Crystal	Space group	System	Functional	Calculated widest DOS gap near the Fermi level EF [eV]	Calculated electronic gap between occupied and empty levels [eV]
BaCu2Sb2Se6	P-1	bromine substituting for selenium (Br_Se) (next to 1 Cu and 2 Sb), 1/18 substitution	HSE06	0.654	0.000
Ga8Se3S5	P1	neutral S vacancy (site 2 of 5), 32-atom cell	HSE06+D3(BJ)	0.907	0.907